| Formula | Case | Theory | Remark | Work function [eV] | Work function change relative to the unmodified surface [eV] |
|---|---|---|---|---|---|
| bare Rh(111) following iodine adsorption, 8.0 × 10¹⁴ cm⁻² I added | 0.75 nm² surface cell | rev-vdW-DF2//r2SCAN+rVV10 | r2SCAN+rVV10 missed its lab check on level shifts; r2SCAN+rVV10's magnetism here may be an artefact | 4.47 | -0.98 |